Calculated properties

harmonic transition-state theory on RPBE//rev-vdW-DF2 gives the reaction Ru(acac)2(CO)2* + H* → Ru(acac)(CO)2* + Hacac* on Ru(10-15) (Hacac: acetylacetone (enol), acac: acetylacetonate) (remark: a lower path, on which other bonds change too, may exist; only an estimate, as no saddle converged) a log10 of the forward rate coefficient in s⁻¹ per surface site at 200 °C, for unit coverages of the reactants of 8.6, a log10 of the forward rate coefficient in s⁻¹ per surface site at 300 °C, for unit coverages of the reactants of 9.6, a log10 of the forward rate coefficient in s⁻¹ per surface site at 400 °C, for unit coverages of the reactants of 10.3 and a log10 of the site-normalized backward rate constant in s⁻¹ at unit coverages, 300 °C of -12.1. harmonic transition-state theory on r2SCAN+rVV10//rev-vdW-DF2 gives the reaction HI* + Cl* → HCl* + I* on Mo(110) precovered with 8.9 Cl per nm² (1.12 nm² cell) (remark: the same calculation in rev-vdW-DF2 missed its lab check on clean surfaces' barriers) a log10 of the forward rate coefficient in s⁻¹ per surface site at 200 °C, for unit coverages of the reactants of 3.2, a log10 of the forward rate coefficient in s⁻¹ per surface site at 300 °C, for unit coverages of the reactants of 4.7 and a log10 of the forward rate coefficient in s⁻¹ per surface site at 400 °C, for unit coverages of the reactants of 5.8.